Simulation summary

## conversion of adsorbed CH3CO and adsorbed oxygen into adsorbed CH2CO and adsorbed OH on Ru(0001)
harmonic transition-state theory on r2SCAN+rVV10//rev-vdW-DF2 results
remark: the same calculation in rev-vdW-DF2 missed its lab check on barriers; the barrier may be too low, as DFT didn't follow the whole path
common logarithm of the rate constant of the forward reaction in s⁻¹ per site, at 200 °C and unit coverages: -3.2
common logarithm of the rate constant of the forward reaction in s⁻¹ per site, at 300 °C and unit coverages: -0.6
common logarithm of the rate constant of the forward reaction in s⁻¹ per site, at 400 °C and unit coverages: 1.3
common logarithm of the rate constant of the back reaction in s⁻¹ per site, at 300 °C and unit coverages: 4.1

## decomposition of surface-bound MoH(CO)2 to surface-bound Mo(CO)2 and hydrogen adatom on Mo(110)
harmonic transition-state theory on RPBE//rev-vdW-DF2 results
log10(k1/s⁻¹), forward step, T = 200 °C: 10.2
log10(k1/s⁻¹), forward step, T = 300 °C: 10.8
log10(k1/s⁻¹), forward step, T = 400 °C: 11.1
common logarithm of the rate constant of the back reaction in s⁻¹ per site, at 300 °C and unit coverages: 11.3